Computed values

## La4Al2O (space group I4/mmm)
HSE03 results
calculated bandgap energy: 0.0 eV